First-principles data

We ran r2SCAN ΔSCF on r2SCAN+rVV10 geometries on an O atom (in OH; bonded to H, and to Si of the surface; donating an H bond to N; one of 2 alike) of reacted H2O2 (split into 2 × OH (on Si)) on bare β-Si$_3$N$_4$ (0001) surface (surface coverage 0.67 nm⁻²) (remark: not checked against measurements; the surface is metastable, as it has a lower form; other products may be lower) and found that its O 1s core-level shift (CLS) referenced to the O with H and O as bonded neighbors in isolated gas-phase H$_2$O$_2$ is -4.35 eV, its initial-state term of the O 1s core-level binding-energy shift relative to O with H and O neighbours in gaseous H$_2$O$_2$ is -1.80 eV and its screening part of the O 1s BE shift vs. the O with H and O neighbors in gaseous H$_2$O$_2$ is -2.55 eV. We ran r2SCAN+rVV10//rev-vdW-DF2 on the reaction SiH4* → SiH3* + H* on Si-terminated MnP-type RhSi(011) (axes b < a < c) precovered with 4.4 PF3 per nm² (1.58 nm² cell) (remark: the same calculation in rev-vdW-DF2 missed its lab check on clean surfaces' barriers; any barrier to entering the layer is left out; no saddle was found on the path; the top lies below the separated reactants or products) and found that its top of the proposed energy profile, with the gas-phase reactant as the zero of energy is -0.37 eV. When the band of the Si-O stretch of OH bonded to Si (mixed with the motion of the slab's own bonds; 2 modes per cell) at the reacting site before the step O-HfCl3* + tBuOH → O-HfCl2(OtBu)* + HCl (earlier: HfCl4 binds at O-H and loses Cl as HCl) on (101) surface of α-cristobalite SiO$_2$ with 4.9 Q³ silanols/nm² (cell covering 1.6 square nanometres) is calculated with rev-vdW-DF2 (remark: such values missed their lab check in r2SCAN+rVV10), the intensity-weighted ⟨ν̃_harm⟩ is 957 cm⁻¹. We ran r2SCAN on rescaled PBEsol geometries on a free-standing 1.7 nm thick (10-10) film of Co in P63/mmc (16 atomic layers, both faces Co-terminated and cut 0.71 Å above the next layer, 300 K, current along [0001]) (remark: not checked against measurements) and found that its conductance per unit width in the ballistic limit is 22.8 G₀/nm, its Sharvin conductance per unit cross section G$_{Sh}$/A is 1.03 ×10¹⁵ S/m², its area-normalized ballistic conductance relative to bulk is 0.755, its σ/σ$_{bulk}$ in the constant relaxation time approximation with τ = τ$_{bulk}$ is 0.732 and its percentage of ballistic conductance carried by majority-spin electrons is 43 %. We ran harmonic transition-state theory on rev-vdW-DF2 on the elementary step acac* + O* → CH$_3$C(O)CHC(CH$_2$)O* + OH* on the (100) surface of iridium (acac: acetylacetonate) (remark: this method missed its lab check on barriers) and found that its log10 k$_{fwd}$ (s⁻¹ per site, unit coverages) at 200 °C is 4.3, its log10 k$_{fwd}$ (s⁻¹ per site, unit coverages) at 300 °C is 5.7, its log10 k$_{fwd}$ (s⁻¹ per site, unit coverages) at 400 °C is 6.7 and its log10 of the reverse rate constant in s⁻¹ at 300 °C, per site at unit coverages is 1.8. When Ge on the Ga site in ordered Ga$_{0.875}$Al$_{0.125}$As in #216 (chemically ordered alloy, 4a site, 4 As neighbors, mean bond length 2.46 Å) is calculated with r2SCAN with HSE06 band edges + a hydrogenic model with r2SCAN's band mass (remark: spin-orbit coupling matters here, and is left out; this method missed its lab check), the trap level E$_t$ − E$_v$ (1+/0) is 1.48 eV and the trap depth E$_c$ − E$_t$ (1+/0) is 0.01 eV. We ran r2SCAN+rVV10 on a wurtzite AlN(0001) film sandwiched between two Pt(111) electrodes under short-circuit boundary conditions (8 cation planes thick, fcc Pt strained to fit the film, abrupt single-domain model, with 2/3 N added for each outermost cation at its top interface, polarized toward the top interface, planes counted from the interface that the polarization points away from) (remark: not checked against measurements; an electrode reconstructed) and found that its PDOS of cation plane 1 at the Fermi level is 0.0065 per eV per cation, its PDOS of cation plane 2 at the Fermi level is 0.0011 per eV per cation, its PDOS of cation plane 3 at the Fermi level is 0.00013 per eV per cation, its PDOS of cation plane 4 at the Fermi level is 1.7e-05 per eV per cation, its PDOS of cation plane 5 at the Fermi level is 1.4e-05 per eV per cation and its PDOS of cation plane 6 at the Fermi level is 0.00013 per eV per cation. We ran HSE06 on an O atom (bonded to 3 Hf at 2.04 to 2.31 Å; 5.0 Å from the defect's centre; 4.2 Å into the amorphous HfO2 from the interface) at an O vacancy (charge 0; 0.4 Å into the amorphous HfO2 from the interface) in a stack of amorphous HfO$_2$ on an amorphous In$_3$GaZn$_2$O$_8$ substrate (remark: one small model of the interface) and found that its oxygen partial atomic charge (IAO scheme, ground state) is -0.79 e. When gaseous [ZnF2]2 (name: zinc difluoride dimer) is calculated with PBE0-D3(BJ)//ωB97X-D3(BJ) (remark: not checked against measurements; this method's vertical and adiabatic electronic energies are in an impossible order, so at least one is poor), the adiabatic ionization energy (AIE) including structural rearrangement of the cation is 12.48 eV. We ran HSE06 on the N-Ti pair (N$_{\mathrm{i}}$–Ti$_{\mathrm{Hf}}$) in monoclinic hafnium dioxide (charge 0, spin 1/2, about C1 symmetry, nucleus: O with 3 Hf at 2.05 to 2.09 Å, 3.17 Å from the atom with the most spin) (remark: this charge is never the stable one) and found that its a$_{iso}$(¹⁷O) is -8.25 MHz, its ¹⁷O anisotropic hfi parameter (A∥ − a)/2 is -4.56 MHz, its eQV_zz/h at the ¹⁷O nucleus is -1.24 MHz, its EFG asymmetry parameter η is 0.87, its net unpaired spin inside the atomic Voronoi polyhedron is 0.024 electrons and its net s-electron spin within the atom's projector augmented-wave sphere is 0.001 electrons. We ran r2SCAN on O on Se's site next to interstitial H in 2H-WSe2 in P63/mmc (2H polytype, at the measured lattice, charge +1, C3v symmetry, local vibrational mode: the 3rd highest of 4) and found that its change in harmonic wavenumber upon deuteration at the defect's H site is -12.9 cm⁻¹, its H/D wavenumber ratio in the harmonic approximation on deuteration of the defect is 1.028 and its ν$_{harm}$(¹⁸O) − ν$_{harm}$(¹⁶O) for isotopic substitution of the defect O is -24.2 cm⁻¹. When an O atom (neighbours Ga at 1.83 Å (which has 4 O), Zn at 1.94 Å (4 O), In at 2.35 Å (6 O), In at 2.50 Å (6 O); 2.53 Å from the defect) at an O vacancy (charge +2; the missing O was bonded to 2 In and 1 Ga; nearest metals Ga at 2.3 Å, In at 2.5 Å, In at 2.6 Å, Zn at 2.9 Å and In at 3.1 Å) in non-crystalline In–Ga–Zn oxide with [In]:[Ga]:[Zn] = 3:2:1 is calculated with r2SCAN with half a core hole (remark: such values missed their lab check; a learned potential made the glass), the O K-edge absorption onset shift relative to the same atom without the defect is 0.04 eV and the E$_{centroid}$(with defect) − E$_{centroid}$(without defect) for the same atom's O K-edge absorption is -0.25 eV. When the elementary step Si$_3$H$_8$* → SiH$_3$SiHSiH$_3$* + H* on the Co/Si-terminated CoSi(100) surface precovered by 3.2 Me-amd nm⁻² (1.56 nm² cell, Me-amd: N,N'-dimethylacetamidinate) is calculated with harmonic transition-state theory on RPBE//rev-vdW-DF2 (remark: the layer has a lower arrangement that the search missed; the barrier may be far too high, as the path may not begin at the reactant's lowest pose), the log10 of the reactive sticking coefficient at 300 °C, neglecting site blocking by the layer is -37.9. When a C atom (bonded to H and 2 C; one of 4 alike) of intact adsorbed MgCp2 on bare (10$\bar{1}$0) face of GaN (surface coverage 1.01 nm⁻²) is calculated with r2SCAN+rVV10 (remark: partly dissociated, with a bond stretched by over 18%), the bond length d(C-H) is 1.08 angstrom, the shortest C–C bond length is 1.39 angstrom, the max. C-C bond distance is 1.43 angstrom and the Δz above the uppermost heavy atom of the adsorbate-free surface is 2.6 angstrom. When the reaction Ru(dmpd)2* → Ru(dmpd)* + dmpd* on Ru(0001) precovered with 0.6 dmpd per nm² (1.59 nm² cell, dmpd: 2,4-dimethylpentadienyl) is calculated with rev-vdW-DF2 (remark: this method missed its lab check on clean surfaces' barriers; the path may rise further; only an estimate, as no saddle converged), the activation energy (E$_a$) relative to the adsorbed reactant state is 1.16 eV. When the ligand transfer F* + Si(CH3)3(OCH3) → OCH3* + SiF(CH3)3, which hands OCH3 to a top Zn atom (originally bonded to 4 F and 1 O) on surface-fluorinated wurtzite ZnO(10$\bar{1}$0), θ(F) = 11.9 nm⁻² (simulation cell with a 1.34 nm² cross-section parallel to the surface) is calculated with HSE06-D3(BJ)//r2SCAN+rVV10 (remark: not checked against measurements; the surface is metastable, as it has a lower form), the adsorption energy before reaction (negative if bound) is -0.78 eV, the ΔE (separated reactants → separated products) is -0.47 eV, the reaction energy with products still adsorbed, relative to the separated reactants is -1.07 eV, the product desorption energy is 0.60 eV and the ΔE$_{rxn}$ (separated reactants → separated products, lowest-energy surface configuration found) is -0.57 eV.